First-principles data

formula  symmetry  case  theory  net magnetic moment μ [μB/atom]
Mn5Te6  R-3  -  TM  1.6
AmOCl (americium oxychloride)  P4/nmm  (100) surface plane, t_film = 9.9 Å  HSEsol  2.0
Sc4MnCrCo6  C2/m  -  PBEsol  0.7
RhNiCuZn  F-43m  (110) surface plane, t_film = 4.1 Å  LDA  0.2
Y2FeCo3  P6_3/mmc  (10-10) surface plane, t_film = 4.4 Å  optPBE-vdW  1.0
FeRh2Al8  -  (001) film, about 11 Å thick (on the ordered crystal's own axes), with Si for the outermost Al  HSE06  0.2
Pt2NiCu5  R3m  (11-20) surface, 6.6 Å film  r²SCAN  0.2
MnPd2Ga  I4/mmm  (100) surface plane, t_film = 7.9 Å  vdW-DF2  1.1